DFT results

- Ta₂O₅ in non-crystalline form, reaction Ta-O + H2 → Ta-H + H-O of one molecule with one Ta-O bond, lowest found in a search over such bonds: rev-vdW-DF2 on r2SCAN+rVV10 geometries (remark: barely checked against measurements; a learned potential made the glass; probably about 0.2 eV too low, to judge by coupled cluster on molecules; the search is unsure in glasses with a metal; reducing the cations instead may be far more favourable; the attacked bond doesn't fully break) transition-state energy relative to the gas-phase molecule and pristine glass 0.71 eV
- amorphous Al₂O₃ with 7.2 OH per 100 Å² of surface, reaction butanal → butanal* (bound by its C and its O), 1.11 nm² cell: HSE06-D3(BJ)//r2SCAN+rVV10 (remark: r2SCAN+rVV10 missed its lab check on barriers; one patch of a glass that a learned potential made; the slab has a lower form) apparent barrier (transition state vs. separated reactants) -0.59 eV
- bare TiN(100), reaction MoO2Cl2 → MoO2Cl* + Cl* at a full inhibitor layer of benzenethiol (bound by PhSH → C6H5S* + ½ H2; 2.8 per nm²), 1.78 nm² cell: optB88-vdW//r2SCAN+rVV10 (remark: not checked against measurements; from a constrained structure, not a true saddle; the inhibitors move aside, over an unknown barrier) apparent barrier (transition state vs. separated reactants) -2.23 eV, shift of the transition-state energy by the inhibitor, inhibited less uninhibited surface, each at its best site 1.25 eV
- amorphous SiO₂ with 4.1 OH per 100 Å² of surface, reaction O-H* + WF6 → O-WF5* + HF at a full inhibitor layer of (dimethylamino)trimethylsilane (bound by SiMe3(NMe2) + H* → SiC3H9* + C2H7N; 2.8 per nm²), less one molecule per cell,, 1.45 nm² cell: r2SCAN+rVV10 (remark: not checked against measurements; one patch of a glass that a learned potential made; the slab has a lower form) apparent barrier (transition state vs. separated reactants) 0.56 eV, reaction barrier from the adsorbed state 0.97 eV, shift of the transition-state energy by the inhibitor, inhibited less uninhibited surface, each at its best site 0.61 eV, energy change of reaction from isolated reactants to adsorbed products 0.00 eV, reaction energy between isolated reactants and isolated products 0.14 eV
- amorphous Si₂N₂O surface terminated with 1.7 NH₂, 3.4 OH and 3.4 NH groups per nm², reaction Ru(tmm)(CO)3 → Ru(tmm)(CO)2* + CO (Ru(tmm)(CO)3 = tricarbonyl(trimethylenemethane)ruthenium) at a full inhibitor layer of (dimethylamino)trimethylsilane (bound by SiMe3(NMe2) + H* → SiC3H9* + C2H7N; 2.5 per nm²), 1.18 nm² cell: rev-vdW-DF2//r2SCAN+rVV10 (remark: not checked against measurements; a spectator ligand has slipped on or left its metal; from a constrained structure, not a true saddle; its edge-sharing tetrahedra may be unusually reactive; one patch of a glass that a learned potential made; the slab has a lower form) apparent barrier (transition state vs. separated reactants) 2.46 eV, reaction barrier from the adsorbed state 2.82 eV, shift of the transition-state energy by the inhibitor, inhibited less uninhibited surface, each at its best site 1.43 eV
- bare Ru(0001), reaction SiH3(NiPr2) → SiH3* + NiPr2* (SiH3(NiPr2) = (diisopropylamino)silane) at a full inhibitor layer of butanethiol (bound by BuSH → C4H9S* + ½ H2; 5.7 per nm²), 1.57 nm² cell: rev-vdW-DF2//r2SCAN+rVV10 (remark: not checked against measurements; from a constrained structure, not a true saddle; the inhibitors move aside, over an unknown barrier) apparent barrier (transition state vs. separated reactants) 5.46 eV, reaction barrier from the adsorbed state 5.79 eV, shift of the transition-state energy by the inhibitor, inhibited less uninhibited surface, each at its best site 7.85 eV
- amorphous SiN:H network in which H makes up 20% of the atoms (Si₄₄N₆₂H₂₆ cell), reaction Si-N + H2O → Si-OH + H-N of one molecule with one Si-N bond, at one 1.76 Å bond picked as typical, with the attacked Si bonded to 4 N, and the leaving N to 3 Si at angles of 120° and 122° to the bond: PBE0-D3(BJ) on r2SCAN+rVV10 geometries (remark: barely checked against measurements; the glass is a bond-switching model; probably about 0.2 eV too low, to judge by coupled cluster on molecules; the attacked bond doesn't fully break) transition-state energy relative to the gas-phase molecule and pristine glass 1.76 eV, ETS − E(lowest state of the molecule beside the bond) 2.13 eV
- organosilicate glass (SiCOH) with one methyl group to three Si (modelled as Si30C10O55H30), reaction Si-O + H2O → Si-OH + H-O of one molecule with one Si-O bond, at one 1.6 Å bond picked as typical, with the attacked Si bonded to 4 O, and the leaving O to 2 Si at an angle of 164° to the bond: r2SCAN+rVV10 (remark: barely checked against measurements; the glass is a bond-switching model; probably about 0.2 eV too low, to judge by coupled cluster on molecules; a higher saddle may lie on the way) transition-state energy relative to the gas-phase molecule and pristine glass 1.51 eV, ETS − E(lowest state of the molecule beside the bond) 1.93 eV
- clean W(110) surface, reaction [C4H12NSi]* + Zr(NMe2)4 → NMe2* + [C4H12NSi]Zr(NMe2)3* (Zr(NMe2)4 = tetrakis(dimethylamido)zirconium) at a full inhibitor layer of bis(dimethylamino)dimethylsilane (bound by SiMe2(NMe2)2 → SiC4H12N* + C2H6N*; 1.3 per nm²), 1.48 nm² cell: optB88-vdW//r2SCAN+rVV10 (remark: not checked against measurements; from a constrained structure, not a true saddle) apparent barrier (transition state vs. separated reactants) 2.15 eV, reaction barrier from the adsorbed state 3.12 eV
- hydroxylated monoclinic ZrO₂ (1̄11) surface with a bridging OH density of 4.5 nm⁻², reaction O-[C5H13O2Si]* + Hf(NMe2)4 → O-Hf(NMe2)3* + [C5H13O2Si]NMe2* (Hf(NMe2)4 = tetrakis(dimethylamido)hafnium) at a full inhibitor layer of trimethoxy(propyl)silane (bound by Si(nPr)(OMe)3 + H* → SiC5H13O2* + CH4O; 2.3 per nm²), less one molecule per cell,, 1.33 nm² cell: optB88-vdW//r2SCAN+rVV10 (remark: not checked against measurements; from a constrained structure, not a true saddle; the true top may be higher) apparent barrier (transition state vs. separated reactants) 0.24 eV, reaction barrier from the adsorbed state 2.42 eV
- amorphous TiO₂ with 4.1 OH per 100 Å² of surface, reaction Ru(tmm)(CO)3 → Ru(tmm)(CO)2* + CO (Ru(tmm)(CO)3 = tricarbonyl(trimethylenemethane)ruthenium) at a full inhibitor layer of pyridine (bound by pyridine + H* → C5H6N*; 1.4 per nm²), less one molecule per cell,, 1.46 nm² cell: HSE06-D3(BJ)//r2SCAN+rVV10 (remark: not checked against measurements; an unconfirmed saddle; one patch of a glass that a learned potential made) apparent barrier (transition state vs. separated reactants) 1.05 eV, reaction barrier from the adsorbed state 1.83 eV, shift of the transition-state energy by the inhibitor, inhibited less uninhibited surface, each at its best site 0.24 eV
- clean Cu(111) surface, reaction Hf(NMe2)4 → Hf(NMe2)3* + NMe2* (Hf(NMe2)4 = tetrakis(dimethylamido)hafnium) at a full inhibitor layer of butanethiol (bound by BuSH → C4H9S* + ½ H2; 6.1 per nm²), less one molecule per cell,, 1.48 nm² cell: r2SCAN+rVV10 (remark: not checked against measurements; a surface atom is drawn up, over an unknown barrier; from a constrained structure, not a true saddle; its electronic state is in doubt) apparent barrier (transition state vs. separated reactants) 3.75 eV, reaction barrier from the adsorbed state 4.45 eV
- amorphous LaAlO3, reaction La-O + NH3 → La-NH2 + H-O of one molecule with one La-O bond, at one 2.28 Å bond picked for a low transition state, with the attacked La bonded to 6 O, and the leaving O to 3 La at angles of 103° and 114° to the bond: PBE0-D3(BJ) on r2SCAN+rVV10 geometries (remark: barely checked against measurements; a learned potential made the glass; other bonds change too; probably about 0.2 eV too low, to judge by coupled cluster on molecules; the search is unsure in glasses with a metal; the attacked bond doesn't fully break) transition-state energy relative to the gas-phase molecule and pristine glass -0.44 eV, ETS − E(lowest state of the molecule beside the bond) 0.56 eV
- amorphous HfO₂ with 6.7 OH per 100 Å² of surface, reaction O-H* + HfCp(NMe2)3 → O-Hf(C5H5)(NMe2)2* + HNMe2 (HfCp(NMe2)3 = (cyclopentadienyl)tris(dimethylamido)hafnium) at a full inhibitor layer of 3-hexyne (bound by hexyne + H* → C6H11*; 2.5 per nm²), 1.19 nm² cell: optB88-vdW//r2SCAN+rVV10 (remark: not checked against measurements; a surface atom is drawn up, over an unknown barrier; an unconfirmed saddle; one patch of a glass that a learned potential made) apparent barrier (transition state vs. separated reactants) 1.08 eV, reaction barrier from the adsorbed state 2.10 eV, shift of the transition-state energy by the inhibitor, inhibited less uninhibited surface, each at its best site 2.82 eV
- clean C54-TiSi₂(001) surface, reaction MoCl5 → MoCl4* + Cl* at a full inhibitor layer of trimethoxy(propyl)silane (bound by Si(nPr)(OMe)3 → SiC5H13O2* + CH3O*; 1.3 per nm²), less one molecule per cell,, 1.57 nm² cell: r2SCAN+rVV10 (remark: not checked against measurements; from a constrained structure, not a true saddle; the slab has a lower form) apparent barrier (transition state vs. separated reactants) -7.90 eV, reaction barrier from the adsorbed state 0.11 eV, shift of the transition-state energy by the inhibitor, inhibited less uninhibited surface, each at its best site -0.64 eV
- carbon-doped oxide (SiCOH) with one CH3 per Si (amorphous Si₂₂C₂₂O₃₃H₆₆ model), reaction Si-CH3 + H2 → Si-H + CH4 of one molecule with one Si-CH3 bond, at one 1.84 Å bond picked as typical, with the attacked Si bonded to 3 O and 1 C, and the leaving C to 3 H and 1 Si at angles of 111°, 111° and 111° to the bond: PBE0-D3(BJ) on r2SCAN+rVV10 geometries (remark: barely checked against measurements; the glass is a bond-switching model; other bonds change too; probably about 0.2 eV too low, to judge by coupled cluster on molecules) transition-state energy relative to the gas-phase molecule and pristine glass 2.99 eV, ETS − E(lowest state of the molecule beside the bond) 3.11 eV